Relaxed structures from a DFT study of a Si vacancy near the interface of SiO2 on Si(111)

They can include metastable forms and reference structures, such as a clean host or a free molecule. Learned potentials proposed many of the starting structures, and made any amorphous part.

A periodic cell (H12O170Si363, charge +1, net moment 1 μB), relaxed in HSE06:
545
Lattice="11.5491 13.3358 0 -11.5491 13.3358 0 -0.2515 0.7446 30.4363" pbc="T T T"
Si 0.163 0.431 0.275
Si -1.984 16.983 0.549
Si -1.999 3.582 0.56
Si 7.719 13.228 0.642
Si -3.915 13.556 0.648
Si 0.014 6.886 0.731
Si 3.745 6.92 0.73
Si -5.957 10.336 0.696
Si -1.983 10.256 0.678
Si 1.805 10.271 0.725
Si 5.516 10.309 0.683
Si -0.096 13.63 0.689
Si 1.956 16.833 0.745
Si 3.774 20.233 0.722
Si -0.028 20.377 0.745
Si 1.843 23.627 0.7
Si -2.193 23.863 0.659
Si 2.003 3.491 0.761
Si -3.936 6.836 0.848
Si 3.777 13.736 0.796
Si -7.7 13.768 0.788
Si 5.772 16.799 0.843
Si -5.854 16.953 0.842
Si -3.937 20.204 0.846
O 8.91 12.106 1.051
Si 7.52 9.191 1.337
Si -9.662 12.555 1.334
Si -0.048 2.487 1.355
Si -3.975 9.156 1.353
Si 1.851 12.515 1.441
Si 7.771 15.591 1.412
Si -3.877 15.818 1.399
Si -0.077 15.855 1.442
Si 1.892 5.736 1.504
Si -1.947 5.775 1.478
Si -7.806 9.134 1.507
Si -0.089 9.123 1.497
Si 3.691 9.132 1.514
Si -5.839 12.526 1.512
Si -1.992 12.476 1.47
Si 5.661 12.482 1.501
Si 1.857 19.126 1.476
Si -1.938 19.174 1.479
Si -0.179 22.692 1.469
Si 5.689 19.067 1.561
Si -5.888 19.172 1.591
Si -7.702 15.859 1.788
Si 3.829 15.851 1.757
Si 7.6 9.134 3.736
Si -3.938 9.153 3.75
Si -9.687 12.535 3.732
Si -0.04 2.476 3.752
Si -1.966 5.791 3.829
Si -7.779 9.148 3.848
Si -0.084 9.136 3.844
Si -2.004 12.482 3.825
Si 1.837 12.498 3.812
Si -3.893 15.813 3.786
Si -0.077 15.834 3.817
Si 7.64 15.78 3.784
Si -1.965 19.141 3.832
Si 1.867 19.117 3.837
Si -0.093 22.479 3.811
Si 1.872 5.777 3.858
Si 3.756 9.144 3.859
Si -5.85 12.502 3.858
Si 5.659 12.504 3.852
Si 5.684 19.14 3.892
Si -5.864 19.16 3.917
Si 3.786 15.825 4.043
Si -7.74 15.833 4.067
Si 9.545 12.473 4.28
Si -3.907 4.683 4.584
Si -0.06 4.676 4.622
Si -5.841 8.047 4.615
Si -2.022 8.031 4.592
Si 1.838 8.014 4.622
Si 5.695 8.059 4.635
Si 7.554 11.325 4.61
Si -7.793 11.387 4.595
Si -3.925 11.359 4.601
Si -0.08 11.369 4.608
Si 3.744 11.373 4.634
Si -1.988 14.705 4.612
Si 9.579 14.764 4.623
Si -3.906 18.037 4.6
Si -0.059 18.036 4.643
Si -2.023 21.379 4.589
Si 1.842 21.358 4.592
Si -0.002 24.692 4.599
Si 3.78 4.729 4.738
Si -9.708 14.702 4.651
Si -5.79 14.703 4.679
Si 1.823 14.699 4.66
Si 5.735 14.698 4.68
Si 3.775 18.059 4.72
Si -3.917 4.698 6.946
Si 1.842 21.363 6.948
Si -0.061 4.69 6.975
Si -5.844 8.046 6.972
Si -2.012 8.032 6.962
Si 1.846 8.025 6.971
Si 5.705 8.05 6.989
Si -7.785 11.383 6.963
Si -3.92 11.358 6.962
Si -0.084 11.37 6.965
Si 3.756 11.376 6.993
Si 7.627 11.363 7
Si -9.708 14.696 7.008
Si -5.814 14.697 7.019
Si -1.997 14.703 6.972
Si 1.827 14.696 7.015
Si 5.715 14.697 7.019
Si 9.562 14.696 7.012
Si -3.909 18.042 6.958
Si -0.068 18.038 6.99
Si 3.772 18.051 7.045
Si -2.011 21.371 6.96
Si -0.079 24.72 6.992
Si 3.782 4.716 7.059
Si -0.079 6.922 7.749
Si 1.849 23.58 7.741
Si -0.074 0.253 7.803
Si -1.997 3.605 7.751
Si 1.851 3.587 7.786
Si -3.929 6.92 7.762
Si 3.776 6.944 7.783
Si 1.829 10.246 7.753
Si -5.853 10.269 7.753
Si -1.999 10.253 7.763
Si 5.684 10.265 7.776
Si -7.764 13.597 7.778
Si -3.902 13.571 7.774
Si -0.095 13.579 7.787
Si 3.771 13.596 7.788
Si 7.634 13.582 7.777
Si -5.82 16.931 7.765
Si -1.997 16.928 7.753
Si 1.845 16.925 7.788
Si 5.719 16.932 7.761
Si -3.927 20.262 7.769
Si -0.076 20.267 7.753
Si 3.776 20.281 7.768
Si -1.994 23.588 7.764
Si -1.999 3.595 10.103
Si 1.852 3.59 10.132
Si -3.93 6.925 10.129
Si -0.065 6.926 10.11
Si 3.78 6.931 10.125
Si 1.824 10.24 10.105
Si -5.85 10.267 10.115
Si -1.997 10.259 10.128
Si 5.703 10.27 10.134
Si -7.77 13.597 10.144
Si -3.916 13.572 10.123
Si -0.101 13.578 10.143
Si 7.63 13.577 10.13
Si -5.815 16.928 10.106
Si -1.998 16.934 10.1
Si 1.848 16.928 10.132
Si 5.727 16.93 10.104
Si -3.927 20.265 10.134
Si -0.064 20.268 10.113
Si 3.776 20.268 10.115
Si -1.993 23.599 10.134
Si 1.827 23.579 10.1
Si 3.772 13.598 10.153
Si 11.457 13.58 10.159
Si -0.087 2.483 10.888
Si -1.988 5.824 10.884
Si 1.861 5.813 10.909
Si -0.091 9.133 10.941
Si -7.782 9.155 10.875
Si -3.921 9.157 10.907
Si 3.763 9.155 10.877
Si -9.703 12.455 10.885
Si -5.842 12.479 10.929
Si 1.834 12.456 10.884
Si 5.703 12.484 10.934
Si -7.746 15.846 10.884
Si -3.901 15.796 10.885
Si -0.09 15.815 10.884
Si 3.798 15.848 10.887
Si 7.644 15.802 10.886
Si -5.856 19.139 10.909
Si 5.689 19.141 10.908
Si -1.985 19.161 10.882
Si 1.862 19.152 10.91
Si -3.916 22.495 10.913
Si -0.085 22.473 10.942
Si -2.021 12.47 10.961
Si 9.529 12.475 10.961
Si -0.084 2.483 13.229
Si -1.969 5.826 13.233
Si 3.759 9.152 13.215
Si -9.718 12.438 13.229
Si 1.825 12.44 13.227
Si -3.888 15.792 13.231
Si -0.085 15.819 13.225
Si 7.659 15.795 13.234
Si -7.732 15.873 13.23
Si 3.813 15.876 13.232
Si -1.969 19.166 13.228
Si 3.758 22.488 13.217
Si 1.874 5.812 13.27
Si -0.106 9.125 13.319
Si -3.917 9.161 13.27
Si -5.849 12.482 13.296
Si -2.049 12.48 13.333
Si 5.702 12.485 13.299
Si 9.502 12.482 13.335
Si -5.862 19.127 13.267
Si 5.683 19.127 13.268
Si 1.874 19.151 13.272
Si -3.912 22.5 13.274
Si -0.101 22.464 13.32
Si -9.663 14.703 13.83
Si 1.884 14.704 13.834
Si -5.858 8.039 13.947
Si 5.693 8.041 13.938
Si -3.885 18.027 13.927
Si 7.661 18.029 13.935
Si -0.053 4.698 14.024
Si 1.863 8.032 14.046
Si -7.783 11.354 14.031
Si 3.764 11.356 14.018
Si -5.833 14.734 14.019
Si 5.713 14.738 14.019
Si -0.056 18.036 14.016
Si -2.043 8.008 14.13
Si -0.122 11.365 14.065
Si -1.976 14.718 14.11
Si 9.571 14.72 14.113
Si -2.038 21.347 14.129
Si 1.865 21.37 14.053
Si -0.118 24.703 14.063
Si -3.964 11.349 14.177
Si 7.587 11.351 14.18
Si -7.781 18.06 14.176
Si 3.766 18.061 14.182
Si -9.624 14.677 16.11
Si 1.924 14.679 16.115
Si -3.858 17.992 16.239
Si -5.863 8.034 16.265
Si 5.688 8.039 16.252
Si 7.688 17.99 16.25
Si -0.016 4.703 16.373
Si 1.874 8.035 16.398
Si -7.817 11.342 16.38
Si 3.731 11.342 16.361
Si -0.183 11.358 16.423
Si -5.836 14.746 16.363
Si 5.709 14.747 16.361
Si -0.024 18.048 16.362
Si 1.875 21.374 16.409
Si -0.179 24.695 16.419
Si -2.081 7.94 16.529
Si -1.946 14.741 16.5
Si 9.6 14.74 16.504
Si -2.076 21.283 16.525
Si -4.012 11.327 16.595
Si 7.541 11.329 16.599
Si -7.779 18.067 16.62
Si 3.766 18.068 16.628
Si -7.755 13.587 17.027
Si 3.794 13.582 17.019
Si 1.761 10.274 17.089
Si -11.481 13.619 17.051
Si 0.068 13.62 17.056
Si 1.81 16.785 17.143
Si -5.749 16.979 17.148
Si -4.101 20.125 17.143
Si 1.759 23.612 17.106
Si 1.824 3.439 17.15
Si -1.932 3.676 17.234
Si -4.108 6.781 17.166
Si -0.042 6.922 17.161
Si -3.938 13.637 17.159
Si 7.603 13.639 17.161
Si -1.933 17.013 17.229
Si 5.795 16.976 17.158
Si -0.042 20.261 17.167
Si 3.849 7.051 17.295
Si -5.997 10.148 17.276
Si -2.072 10.163 17.302
Si 5.552 10.153 17.26
Si 3.848 20.386 17.31
Si -2.063 23.504 17.303
H -7.822 13.64 18.506
H 3.739 13.616 18.498
O -10.997 13.782 18.626
O 0.55 13.792 18.632
O 1.566 2.964 18.726
O -4.646 6.454 18.715
O 1.652 10.315 18.72
O 1.509 16.333 18.717
O -4.638 19.805 18.693
O 1.633 23.651 18.737
O -4.116 13.85 18.782
O 7.41 13.853 18.783
O -5.413 17.219 18.753
O 6.131 17.208 18.765
O -1.808 3.909 18.87
O 4.134 7.447 18.894
O -6.301 9.839 18.887
O 5.24 9.85 18.871
O -2.033 9.966 18.948
O -1.818 17.249 18.865
O 4.133 20.776 18.912
O -1.997 23.308 18.95
Si 0.167 6.828 19.491
Si -10.355 14.95 19.545
Si 1.195 14.971 19.539
Si 0.172 20.16 19.498
Si -4.986 18.515 19.639
Si 6.563 18.494 19.661
Si 4.539 8.729 19.84
H 1.21 5.85 19.874
Si -7.01 8.722 19.858
H 1.218 19.181 19.87
O -1.293 6.277 20.027
O -1.286 19.606 20.038
O 0.601 8.294 20.086
Si 1.617 9.566 20.141
O -3.592 11.68 20.121
O 7.957 11.669 20.089
Si 8.016 13.275 20.147
O 0.606 21.621 20.107
Si -2.014 4.823 20.204
Si -3.537 13.288 20.163
Si -2.024 18.159 20.201
Si 1.611 22.902 20.16
O 9.536 13.767 20.314
O -9.057 14.378 20.318
O 2.548 14.455 20.253
Si -2.663 10.386 20.375
O -2.026 13.794 20.362
O -3.616 18.249 20.447
Si -2.646 23.728 20.37
O -3.606 4.893 20.455
O 3.144 9.194 20.509
O 3.143 22.536 20.518
O 0.093 1.917 20.68
O 0.124 15.232 20.711
O -6.232 18.721 20.663
O 5.328 18.676 20.707
O -3.552 22.577 21.038
O -6.016 8.478 21.138
O 5.541 8.491 21.113
O -3.567 9.239 21.052
O 1.115 10.645 21.221
O 1.107 23.971 21.25
O -1.498 10.717 21.419
O -4.391 13.837 21.379
O 7.205 13.816 21.397
Si -0.913 14.228 21.438
Si 10.622 14.232 21.405
O -1.502 24.081 21.433
O -1.382 4.176 21.524
O 4.776 14.739 21.537
O -1.417 17.492 21.52
O -6.846 14.674 21.593
Si -8.439 14.771 21.749
Si 3.18 14.819 21.685
O -0.158 12.896 21.938
O -0.147 26.258 21.928
Si 6.721 9.155 22.028
Si -0.124 11.286 22.013
Si -0.124 24.648 22.028
Si -4.83 9.129 22.058
O -8.848 16.292 22.134
O 2.743 16.317 22.127
Si 5.211 18.814 22.317
Si -6.352 18.858 22.271
Si -5.547 14.198 22.402
Si 6.033 14.214 22.388
O 1.421 6.942 22.564
O -5.245 10.576 22.646
O 6.303 10.613 22.589
O 9.977 15.113 22.605
O 1.435 20.183 22.578
O -4.876 6.036 22.7
O -1.524 15.119 22.652
O -4.901 19.43 22.667
O 3.956 6.459 22.757
O 2.651 13.794 22.828
O 3.974 19.763 22.794
Si -1.121 3.324 22.856
H 0.647 7.36 22.94
O -8.997 13.803 22.936
Si -1.101 16.681 22.864
H 0.642 20.58 22.936
O 5.127 17.423 23.14
O -6.428 17.451 23.062
O 0.444 16.754 23.219
O 0.413 3.342 23.265
O -5.951 12.945 23.3
O 5.573 12.967 23.272
O -4.407 8.353 23.437
O -4.983 15.33 23.388
O 6.603 15.322 23.397
O -4.421 21.739 23.424
Si 1.98 3.402 23.518
O -0.007 10.828 23.544
Si 2.004 16.732 23.513
Si 2.552 6.392 23.584
Si 2.569 19.686 23.622
O -0.014 24.244 23.575
Si -5.506 11.54 23.908
Si 6.028 11.555 23.864
O 2.377 4.857 24.005
Si -4.489 6.851 24.023
Si -4.5 20.231 23.992
O -1.854 3.993 24.111
Si -5.548 16.626 24.131
O -1.813 17.361 24.13
O 2.436 18.154 24.078
Si 6.012 16.578 24.191
Si 2.278 14.05 24.39
Si -9.268 14.111 24.517
O 2.369 15.638 24.645
O -3.105 19.667 24.619
O -3.106 6.284 24.677
O 0.76 13.613 24.664
O -9.145 15.706 24.689
O 4.809 11.042 24.783
O -6.736 11.054 24.828
O 7.316 11.739 24.845
O -4.293 17.395 24.758
O 2.289 10.875 24.925
O -4.215 11.732 24.88
H -1.685 13.116 24.885
O 7.248 17.35 24.856
O 2.376 7.165 25.006
Si 0.709 10.583 24.956
O -10.762 13.721 24.964
O -5.72 19.974 25.046
O 2.355 20.491 25.023
Si 0.709 23.982 24.979
O 2.278 24.329 24.956
Si -2.876 4.715 25.093
Si -2.883 18.102 25.05
O 5.823 19.935 25.06
O 0.573 9.026 25.309
O 3.308 13.241 25.333
H 9.896 13.357 25.253
O 0.614 22.413 25.293
O -8.173 13.307 25.394
O 5.07 16.138 25.426
O -6.497 16.253 25.379
Si -7.992 11.711 25.602
Si 3.535 11.656 25.56
Si -0.426 13.079 25.626
Si -0.375 26.463 25.924
O 0.013 11.562 26.036
Si 1.467 7.936 26.093
Si 1.474 21.313 26.096
O -0.012 24.888 26.102
Si 7.496 11.972 26.436
Si -4.005 11.979 26.467
O -2.374 4.557 26.628
O -2.454 17.993 26.608
Si 5.748 19.599 26.643
Si -5.78 19.654 26.633
O -4.013 13.548 26.846
O 7.445 13.538 26.82
O -2.606 11.298 26.916
O 8.9 11.32 26.91
O -0.564 13.984 26.946
Si -6.385 16.655 26.934
O 0.343 7.125 26.959
Si 5.121 16.581 26.977
O -5.651 18.098 27.039
O 0.326 20.556 26.98
O 5.812 18.044 27.058
O -4.497 7.024 27.167
O 2.463 8.575 27.199
O 3.738 11.434 27.154
O -7.789 11.46 27.192
O -4.513 20.484 27.153
O 2.491 21.942 27.189
O 4.379 6.805 27.26
O 6.333 11.24 27.255
O -5.182 11.276 27.289
O 4.379 20.146 27.264
O 11.124 13.791 27.405
O 3.66 16.662 27.629
O -7.829 16.754 27.621
O -5.576 15.509 27.715
O -0.914 9.366 27.806
O 5.947 15.483 27.821
O -3.014 15.744 27.819
O 8.524 15.668 27.825
O -0.588 16.511 27.796
Si -2.103 3.637 27.934
O 1.583 15.13 27.932
Si -2.104 17.06 27.885
O -0.943 22.801 27.869
O -0.593 3.065 27.991
Si 3.754 8.067 28.025
O -6.652 9.24 28.042
Si -6.534 10.846 28.012
Si 4.983 10.831 27.995
Si 7.309 14.649 27.979
Si -4.212 14.7 27.958
Si -0.015 15.015 28.039
O -9.874 15.185 27.99
Si 3.776 21.424 28.019
O -2.072 7.04 28.097
Si -0.637 7.778 28.077
O 4.865 9.228 28.054
Si -2.232 10.266 28.098
O -2.086 20.461 28.093
Si -0.654 21.207 28.096
Si -2.274 23.685 28.14
Si -3.566 7.622 28.3
O -3.47 9.23 28.258
Si -3.583 21.023 28.317
Si 0.116 1.644 28.357
O -3.489 22.635 28.362
Si 2.698 15.985 28.717
Si -8.746 16.064 28.736
O -2.382 4.396 29.343
O -2.301 17.785 29.327
O 7.373 13.969 29.448
O 0.011 7.601 29.54
O 3.381 7.649 29.528
O -2.075 11.09 29.475
O -6.491 11.361 29.533
O 5.03 11.362 29.513
O -4.221 14.088 29.451
O -0.444 14.439 29.486
O 3.396 21.007 29.521
O -2.156 24.583 29.483
O 2.1 3.912 29.609
O 3.507 14.917 29.64
O -7.906 15.009 29.648
O 2 17.168 29.599
O -0.009 21.03 29.559
H 1.592 24.295 29.647
O -4.259 7.219 29.683
H 1.576 10.976 29.671
O -4.271 20.558 29.685
H 5.357 17.573 29.801
H -6.279 17.714 29.801
